First-principles data

When a neutral Ga-on-Ge antisite (site 2 of 3) in La2Zn3GaGe4 in P-4m2 (30-atom cell) is calculated with r2SCAN, the density of states within about 0.4 eV of the Fermi energy is 0.305 states/eV per atom.
When Mn₁₃Si₃ in Pm3̄m is calculated with PBEsol, the density of states within about 0.4 eV of the Fermi energy is 1.111 states/eV per atom, the spin polarization near the Fermi level is 33.69 % and the highest spin magnetic moment among all atomic sites is 2.081 μ_B.
When neutral interstitial nitrogen in TaNb₂Ir in P4₂/mmc (supercell of 32 atoms) is calculated with PBEsol, the density of states within about 0.4 eV of the Fermi energy is 0.675 states/eV per atom.
We ran PBEsol on Ti₂W₄CN₅ in P3m1 and found that its density of states within about 0.4 eV of the Fermi energy is 0.430 states/eV per atom.